DFT results

Compound; Symmetry; Case; Functional; Remark; Result; experimental value
Co₂Pd₃Mn₄; C2/m; -; PBEsol; -; atomic volume 13 Å³/atom; -
FeCu₂Ga; P4/mmm; -; r2SCAN; -; net magnetic moment μ 0.6 Bohr magnetons per atom; -
Y₂Pd₂Co; Immm; 15 GPa; r2SCAN; -; electronic DOS in a window of about ±0.2 eV centered on the Fermi energy 0.782 states/eV per atom; -
CsNaCd₂Sb₂; P3̄m1; +3% [11̄00] uniaxial strain, lateral dimensions fixed; PET-MAD-S 1.6 (machine-learned potential); -; "strain energy per atom 4.968 meV atom⁻¹; uniaxial tensile stress (negative in compression) 1.512 GPa"; -
CaTiSiGeO7; P1; -; MACE-MPA-0+D3(BJ) (machine-learned potential); without LO-TO splitting; highest-frequency Γ mode without LO–TO splitting 906 cm^-1; -
ScKS2O8; C2/m; on the lattice of ScAgS2O8; r2SCAN; -; "energy at which optical absorption first reaches 10 per micrometre 5.387 eV; reflectance (589 nm) 6.330 %; 589 nm refractive index 1.672; extinction coefficient k at 589 nm 0.000; 193 nm refractive index 1.485; extinction coefficient k at 193 nm 0.193"; unstrained ScKS2O8 (phase not stated): refractive index 1.528 (single crystal, at 589 nm, in the basal plane, crystals regarded as uniaxial positive)
Mn5B2Ga; I4/mcm; -; PBEsol; -; atomic volume 10 Å³/atom; -
RbKNaAs; P6₃mc; -; LDA; doubtful: the gap is so narrow that the bands may be inverted; hole effective mass mh* harmonically averaged over directions 0.845 m_0; -
RbTiBr₃; P6₃/mmc; -0.8% (112̄0) biaxial strain; LDA; -; "electronic DOS in a window of about ±0.2 eV centered on the Fermi energy 0.529 states/eV per atom; maximum local spin moment 1.058 μB"; -
CaCdOS; P63mc; +1.5% uniaxial strain along [0001]; r2SCAN; -; atomic volume 20 Å³/atom; -
PbZrO3; P21/m; +1.2% uniaxial strain along [010]; r2SCAN; -; "strain energy per atom 0.743 meV atom⁻¹; uniaxial tensile stress (negative in compression) 1.602 GPa"; -
RbOsBr6; R-3m; at 1 GPa; GAM; -; net magnetic moment μ 0.4 Bohr magnetons per atom; -